| Crystal | Symmetry | Case | Method | Result | experiment |
|---|---|---|---|---|---|
| body-centered cubic Ta | - | - | optB88-vdW | electronic density of states near the Fermi level (within about 0.2 eV) 1.372 states/eV per atom; Fermi-surface average of v_F 5.883 10⁵ m/s; G_Hill 65.09 GPa; Young's modulus (Voigt–Reuss–Hill average) 176.2 GPa; c11 273.8 GPa; c12 163.9 GPa | shear modulus 69.2 GPa (bcc), Young's modulus 186 GPa (body-centered cubic, 298 K), C11 261 GPa (bcc, single crystal, 300 K, adiabatic), C12 158 GPa (bcc, single crystal) |
| NiPtCo₃Fe₅ | Amm2 | ε_biax = +2% in the (001) plane | DFT (PBE) | electronic density of states near the Fermi level (within about 0.2 eV) 0.937 states/eV per atom; spin polarization P close to the Fermi level -56.71 %; max. atomic spin moment m_s 2.770 μB | - |